[transition-state theory on RPBE with r2SCAN+rVV10's prefactor] Ag monomer at an A step (square microfacet) on Zn(0001) (remark: the same calculation in r2SCAN+rVV10 missed its lab check on barriers; the prefactor is assumed, and may be tenfold off; only a scale, as the barrier is under 3 kT): rate per path of descending the step by exchange (25 °C) = 6.1e+11 s⁻¹, rate per path of descending the step by exchange (100 °C) = 7.1e+11 s⁻¹, rate per path of descending the step by exchange (250 °C) = 8.5e+11 s⁻¹, rate per path of descending the step by exchange (400 °C) = 9.4e+11 s⁻¹
[transition-state theory on r2SCAN+rVV10 with RPBE's prefactor] Sb monomer at an A step (square microfacet) on Co(0001) (remark: this method missed its lab check on barriers; the prefactor is assumed, and may be tenfold off): rate per path of descending the step by exchange (25 °C) = 9.6e+07 s⁻¹, rate per path of descending the step by exchange (100 °C) = 6.4e+08 s⁻¹, rate per path of descending the step by exchange (250 °C) = 5.6e+09 s⁻¹, rate per path of descending the step by exchange (400 °C) = 1.9e+10 s⁻¹
[transition-state theory on r2SCAN+rVV10] single Cu adatom at a triangular-microfacet step edge (B step) on the (111) face of Ag (remark: this method missed its lab check on barriers; the prefactor is assumed, and may be tenfold off; only a scale, as the barrier is under 3 kT): rate per path of descending the step by exchange (250 °C) = 1.5e+11 s⁻¹, rate per path of descending the step by exchange (400 °C) = 2.7e+11 s⁻¹
[transition-state theory on RPBE with r2SCAN+rVV10's prefactor] Pd monomer at an A step (square microfacet) on Al(111) (remark: the same calculation in r2SCAN+rVV10 missed its lab check on barriers; the adatom is metastable, as it's lower once it enters or rearranges the surface; the prefactor is assumed, and may be tenfold off; only a scale, as the barrier is under 3 kT): rate per path of descending the step by exchange (25 °C) = 7.9e+11 s⁻¹, rate per path of descending the step by exchange (100 °C) = 1e+12 s⁻¹, rate per path of descending the step by exchange (250 °C) = 1.3e+12 s⁻¹, rate per path of descending the step by exchange (400 °C) = 1.5e+12 s⁻¹
[transition-state theory on PBEsol with r2SCAN+rVV10's prefactor] Co monomer at an A step (square microfacet) on Au(111) (remark: the same calculation in r2SCAN+rVV10 missed its lab check on barriers; the prefactor is assumed, and may be tenfold off): rate per path of descending the step by exchange (25 °C) = 5.7e+10 s⁻¹
[transition-state theory on r2SCAN+rVV10 with PBEsol's prefactor] Hf monomer at an A step (square microfacet) on Rh(111) (remark: this method missed its lab check on barriers; the slab's magnetism may be an artefact; the prefactor is assumed, and may be tenfold off): rate per path of descending the step by exchange (25 °C) = 3.4e+06 s⁻¹, rate per path of descending the step by exchange (100 °C) = 4.8e+07 s⁻¹, rate per path of descending the step by exchange (250 °C) = 9.9e+08 s⁻¹, rate per path of descending the step by exchange (400 °C) = 5.3e+09 s⁻¹